Compound & System & Theory & Remark & Result \\
\hline
clean RuAl(110) surface & surface Ru atom (bonded to 6 Al and 4 Ru, and to Cl of the adsorbate; level with the adsorbate-free surface's top heavy atom; one of 4 alike) beside reacted SiMeCl3 (split into CH3Si (on Al and Ru) and 3 × Cl (on Al and Ru)), coverage 1.00 per nm² & PBEsol ΔSCF on r²SCAN+rVV10 geometries & its lab check passed, but had no case like this; its calibration, in a metal, may not carry over; other products may be lower & Ru 3d5/2 BE (vs. E$_F$, one-point calibration to experiment) 278.60 eV \\
bare Ru(0001) surface & surface Ru atom (bonded to 9 Ru, and to 2 C of the adsorbate; 0.1 Å above the adsorbate-free surface's top heavy atom; one of 2 alike) beside reacted thiophene (rearranged), coverage 0.99 per nm² & RPBE ΔSCF on r²SCAN+rVV10 geometries & its lab check passed, but had no case like this; other products may be lower & Ru 3d5/2 BE (vs. E$_F$, one-point calibration to experiment) 279.69 eV; Ru 3d5/2 binding energy shift relative to the substrate peak -0.30 eV \\